Calculated properties

We ran r²SCAN+rVV10 on an isolated slab with 5 metal-atom layers built from bulk P42/nmc Hf₀.₅Zr₀.₅O₂ in the (101) orientation (pristine surface, alternating planes of hafnium and zirconium, indexed using lattice parameters 3.6, 3.6 and 5.2 Å) (remark: not checked against measurements) and found that its surface stress along the 7.16 Å cell edge (tensile positive) is 5.76 N/m, its surface stress perpendicular to the 7.16 Å cell edge (tensile positive) is 4.88 N/m and its absolute value of the shear surface stress τxy with x parallel to the 7.16 Å lattice vector is 0.02 N/m.